Simulation summary

wurtzite GaP in P63mc, +1.5% biaxial strain in the (11-20) plane, other dimensions held / GGA-PBEsol / min. optical phonon freq. at Γ (imag. as negative) 77.31 1/cm
rhombohedral CaAgSI in R$\bar{3}$m / r2SCAN+D3(BJ) / ΔH$_f$ -1.5 eV/atom
cubic intermetallic IrRhZnAl in F$\bar{4}$3m, (110) in-plane biaxial strain of -2.4%, no out-of-plane cell relaxation / GGA-PBEsol / electronic DOS in a window of about ±0.2 eV centered on the Fermi energy 0.238 states/eV per atom / mean Fermi speed 9.380 10⁵ m/s / total energy per atom referenced to zero strain 27.49 meV/atom / average of the two in-plane principal stresses (tension taken as positive) -14.84 GPa
InGaNBi in P3m1 / AM05 / electronic DOS in a window of about ±0.2 eV centered on the Fermi energy 0.271 states/eV per atom
rhombohedral Hf$_3$TeSe$_8$ in R$\bar{3}$m / r2SCAN+rVV10 / density 6.739 g/cc / average nearest-neighbor distance 2.686 Å / a-axis lattice constant 7.640 Å / c 18.93 Å / average distance from the Hf site to its 6 nearest neighbors 2.681 Å
monoclinic SnCdSeTe in Pm, lattice fixed to that of SnGeSeTe / HSE (remark: without LO-TO splitting) / highest-frequency Γ mode without LO–TO splitting 146 1/cm
tetragonal intermetallic PdAgZn in I4mm / HSE (remark: doubtful: it relaxed to a cell whose proportions differ from the given one's by over 8%) / min. optical phonon freq. at Γ (imag. as negative) 114.1 1/cm
orthorhombic CoPt$_3$O$_6$ (cobalt platinum oxide) in Cmmm, under 2 GPa pressure / r2SCANh (remark: not the ground state) / cell volume per atom 11 Å3/atom